Computed values

crystal & space group & case & theory & remark & result \\
\hline
hafnium zirconium tantalum sulfide HfZrTaS6 & Cm & ultrathin sheet, thickness of 2 layers & HSE06+D3(BJ) & - & computed band gap 0.00 eV \\
Co-Ni compound Co3Ni4 & I4/mmm & Zn_Co defect (next to 4 Co and 8 Ni), x_Zn = 6.67% & DFT (PBEsol) & - & density of states within about 0.4 eV of the Fermi level 1.175 states/eV per atom; spin polarisation near the Fermi level -61.04 %; net spin moment of the cell 34.42 μB; largest spin moment on one atom 1.681 μB \\
Nb-W-Mo compound Nb4W2Mo3 & P-3m1 & (11-20) surface plane, thickness t = 6.8 Å & HISS & - & computed band gap 0.00 eV \\
hafnium molybdenum nitride HfMoN & P4/nmm & Zr_Hf defect, x_Zr = 25% & HISS & - & density of states within about 0.4 eV of the Fermi level 0.261 states/eV per atom \\
Sr-Zn-Al compound Sr2ZnAl3 & Cm & (010) surface plane, thickness t = 11.7 Å & DFT (r2SCAN) & - & surface energy 0.91 J/m² \\
1T-HfTe2 & P-3m1 & Mg_Hf defect, on 1 of 9 sublattice sites & SOGGA & - & density of states within about 0.4 eV of the Fermi level 0.310 states/eV per atom \\
Ir-Co-Al compound IrCo2Al4 & R-3m & (0001) surface plane, thickness t = 6.5 Å & TM & - & density of states within about 0.2 eV of the Fermi level 0.653 states/eV per atom \\
W-Cr compound WCr2 & P6_3/mmc & - & HISS & - & computed band gap 0.00 eV \\
HfTaS3Se & Pm & ultrathin sheet, thickness of 3 layers & r2SCAN+D3(BJ) & - & density of states within about 0.2 eV of the Fermi level 0.373 states/eV per atom \\
scandium gallium aluminum nitride ScGaAl4N6 & P3m1 & neutral V_Al defect (site 3 of 4), 36 atoms/cell & DFT (r2SCAN) & - & mean outward shift of the defect site's first shell of neighbours 0.273 Å; largest shift of a host atom 0.321 Å \\
Ba-Ir-In compound BaIrIn4 & Pmma & Al_In defect (next to 2 Ir), on 1 of 16 sublattice sites & DFT (PBEsol) & - & density of states within about 0.4 eV of the Fermi level 0.366 states/eV per atom \\
Sc8CAs3S3 & R-3m & - & DFT (r2SCAN) & - & density of states within about 0.4 eV of the Fermi level 0.503 states/eV per atom \\
scandium palladium germanide Sc2Pd2Ge3 & P2_1/m & - & hybrid DFT (HSE06) & - & density of states within about 0.4 eV of the Fermi level 0.368 states/eV per atom \\
Cu-In-Sn compound CuInSn2 & P4/mmm & neutral V_Cu defect, relative to the pure elements, supercell of 32 atoms & hybrid DFT (HSE06) & doubtful: it includes the strain energy of another functional's geometry & formation energy -0.09 eV \\
niobium cobalt germanide NbCoGe & Pnma & (010) surface plane, thickness t = 7.4 Å & DFT (PBEsol) & - & surface energy 2.77 J/m² \\
Ag4Cu & P4/mmm & (110) surface, 8.1 Å film & SOGGA & - & work function 4.34 eV \\